First-principles data

CsRb$_3$Mg$_2$V$_2$F$_{12}$ in P6$_3$/mmc by r2SCAN+U => calculated density 4.05 g/cm3, energy relative to the most stable decomposition products 45 meV atom⁻¹
HgBe3I6 in R-3 by r2SCAN+rVV10 => calculated density 5.06 g/cm3, energy relative to the most stable decomposition products 81 meV atom⁻¹, cohesive energy 2.62 eV/atom
Al5Ti3O13 in P-1 by BEEF-vdW => calculated density 3.95 g/cm3, energy relative to the most stable decomposition products 67 meV atom⁻¹, D(E$_F$) 0.13 per eV per atom
Co$_3$Ga$_2$Ge$_2$ in Cmmm by DFT (r2SCAN) => calculated density 8.48 g/cm3, energy relative to the most stable decomposition products 117 meV atom⁻¹, cohesive energy 3.98 eV/atom, D(E$_F$) 0.33 per eV per atom
La$_{11}$Al$_{12}$O$_{35}$ in Amm2 by DFT (r2SCAN) => calculated density 6.15 g/cm3, cohesive energy 6.71 eV/atom, D(E$_F$) 0.228 per eV per atom
ScSbS$_3$ in P2$_1$/m by r2SCAN+rVV10 => calculated density 3.76 g/cm3, energy relative to the most stable decomposition products 48 meV atom⁻¹, cohesive energy 4.47 eV/atom
KBa$_2$HfTaO$_7$ in P4/nmm by DFT (r2SCAN) => calculated density 7.10 g/cm3, energy relative to the most stable decomposition products 16 meV atom⁻¹, cohesive energy 6.51 eV/atom
K$_{16}$CoMo$_7$O$_{32}$ in Pm by r2SCAN+U => calculated density 3.07 g/cm3, energy relative to the most stable decomposition products 40 meV atom⁻¹
LiFe$_2$Pd$_2$ in I4/mmm by DFT (r2SCAN) => calculated density 8.40 g/cm3, energy relative to the most stable decomposition products 23 meV atom⁻¹, cohesive energy 4.03 eV/atom, D(E$_F$) 0.81 per eV per atom
BiO(NO3) in P-1 by optB86b-vdW => calculated density 5.71 g/cm3 [experiment: BiO(NO3) (phase not stated): density = 4.93 g/cm³ (298 K)]
LiY$_6$Mg$_{22}$ in R3m by DFT (r2SCAN) => calculated density 2.49 g/cm3, energy relative to the most stable decomposition products 19 meV atom⁻¹, cohesive energy 2.27 eV/atom, D(E$_F$) 0.60 per eV per atom
InGa$_5$(OH)$_6$F$_{12}$ in P$\bar{1}$, spin polarisation off by DFT (r2SCAN) => calculated density 4.39 g/cm3, cohesive energy 4.15 eV/atom